ScTi10As12 (space group P3m1)
functional: r2SCAN
density: 5.70 g/cm³
energy above competing phases: 40 meV/atom
cohesive energy: 4.73 eV/atom
states at Fermi level: 0.60 per eV per atom

Na2ZnSi2O6 (space group Fdd2)
functional: r2SCAN
density: 3.11 g/cm³
energy above competing phases: -3 meV/atom
cohesive energy: 5.27 eV/atom
experimental value: density 3.1 g/cm³ (zinc chkalovite)

RbNbCl6 (space group C2/c)
functional: r2SCAN
density: 2.87 g/cm³
energy above competing phases: -34 meV/atom
cohesive energy: 3.63 eV/atom

alpha-quartz SiO2 (space group P3_221)
functional: r2SCAN
density: 2.63 g/cm³
energy above competing phases: -390 meV/atom
cohesive energy: 6.47 eV/atom
experimental value: density 2.65 g/cm³ (β-quartz (low-temperature form, trigonal), 293 K), cohesive energy 1851 kJ/mol (quartz, 0 K)

Li7Sr2CuN4 (space group Imm2)
functional: r2SCAN
density: 2.98 g/cm³
energy above competing phases: 9 meV/atom
cohesive energy: 3.20 eV/atom

MnIrSn (space group F-43m)
functional: r2SCAN
density: 10.52 g/cm³
energy above competing phases: 19 meV/atom
cohesive energy: 4.87 eV/atom
states at Fermi level: 0.42 per eV per atom

Rh3TlC (space group Pm-3m)
functional: r2SCAN
density: 12.51 g/cm³
energy above competing phases: 42 meV/atom
cohesive energy: 5.17 eV/atom
states at Fermi level: 0.17 per eV per atom

half-Heusler MgNiBi (space group F-43m)
functional: r2SCAN
density: 8.14 g/cm³
energy above competing phases: -30 meV/atom
cohesive energy: 3.09 eV/atom
states at Fermi level: 0.48 per eV per atom

CuBS2 (space group Pna21)
functional: r2SCAN
density: 4.07 g/cm³
energy above competing phases: -12 meV/atom
cohesive energy: 4.44 eV/atom

α-NaFeO2 (space group R-3m)
functional: r2SCAN+U
density: 4.33 g/cm³
experimental value: NaFeO2 (phase not stated): density 4.05 g/cm³

Cu3SBr (space group Fmm2)
functional: r2SCAN
density: 5.95 g/cm³
energy above competing phases: 132 meV/atom
cohesive energy: 3.35 eV/atom

PbCdF6 (space group R-3)
functional: r2SCAN
density: 5.77 g/cm³
energy above competing phases: -21 meV/atom
cohesive energy: 3.39 eV/atom

GaAlTe5 (space group I-4)
functional: r2SCAN+rVV10
density: 5.50 g/cm³
energy above competing phases: 1 meV/atom
cohesive energy: 3.09 eV/atom

BaLa2Sc2O7 (space group P42/mnm)
functional: r2SCAN
density: 5.85 g/cm³
energy above competing phases: -25 meV/atom
cohesive energy: 6.84 eV/atom

ThTe2 (space group P63/m)
functional: r2SCAN+rVV10
density: 8.00 g/cm³
energy above competing phases: 35 meV/atom
cohesive energy: 5.20 eV/atom

NaGaSiTe4 (space group I-4)
functional: r2SCAN+rVV10
density: 4.32 g/cm³
energy above competing phases: 106 meV/atom
cohesive energy: 3.06 eV/atom

K2InO (space group P-3m1)
functional: optB86b-vdW
density: 3.81 g/cm³
energy above competing phases: 63 meV/atom
states at Fermi level: 0.11 per eV per atom

CsSrCu8 (space group Cmcm)
functional: PBE
density: 5.98 g/cm³
energy above competing phases: 120 meV/atom
cohesive energy: 2.98 eV/atom
states at Fermi level: 0.37 per eV per atom

Ru5Ir3B4 (space group P-6m2)
functional: r2SCAN
density: 13.66 g/cm³
energy above competing phases: 52 meV/atom
cohesive energy: 6.67 eV/atom
states at Fermi level: 0.48 per eV per atom

SrHF (space group P42/mmc)
functional: r2SCAN
density: 3.65 g/cm³
energy above competing phases: 17 meV/atom
cohesive energy: 4.10 eV/atom

TmPdGe (space group Imm2)
functional: r2SCAN
density: 10.30 g/cm³
energy above competing phases: -54 meV/atom
states at Fermi level: 0.34 per eV per atom

CsOs2P2 (space group I4/mmm)
functional: r2SCAN+rVV10
density: 8.58 g/cm³
cohesive energy: 5.46 eV/atom
states at Fermi level: 0.469 per eV per atom

orthorhombic CaZrO3 (space group Pnma)
functional: r2SCAN+rVV10
density: 4.65 g/cm³
energy above competing phases: -20 meV/atom
cohesive energy: 7.00 eV/atom
experimental value: density 4.621 g/cm³ (perovskite type, X-ray cell volume)

TlMg2H2F7 (space group Amm2)
functional: r2SCAN+rVV10
density: 4.31 g/cm³
energy above competing phases: 111 meV/atom
cohesive energy: 4.14 eV/atom

NdIrSi3H (space group Cm)
functional: r2SCAN
density: 7.52 g/cm³
states at Fermi level: 0.221 per eV per atom

K2PO4 (space group C2/m)
functional: r2SCAN
density: 2.63 g/cm³
energy above competing phases: 41 meV/atom
cohesive energy: 4.58 eV/atom

Ga2SeS (space group P-3m1)
functional: r2SCAN+D4
density: 4.50 g/cm³
energy above competing phases: 11 meV/atom

Y4MgNi4 (space group Immm)
functional: r2SCAN
density: 5.51 g/cm³
energy above competing phases: -2 meV/atom
cohesive energy: 4.44 eV/atom
states at Fermi level: 0.61 per eV per atom

Na3DyCl6 (space group P-31c)
functional: r2SCAN+rVV10
density: 2.86 g/cm³
energy above competing phases: 14 meV/atom

TiS3 (space group P2_1/m)
functional: r2SCAN+rVV10
density: 3.22 g/cm³
cohesive energy: 4.70 eV/atom
experimental value: density 3.25 g/cm³ (x-ray)

BaCu5S4 (space group Cm)
functional: r2SCAN
density: 5.11 g/cm³
energy above competing phases: 46 meV/atom
cohesive energy: 3.99 eV/atom
states at Fermi level: 0.41 per eV per atom

defect chalcopyrite HgGa2Se4 (space group I-4)
functional: r2SCAN
density: 5.95 g/cm³
energy above competing phases: -31 meV/atom
cohesive energy: 2.93 eV/atom
experimental value: density 6.18 g/cm³ (defect chalcopyrite)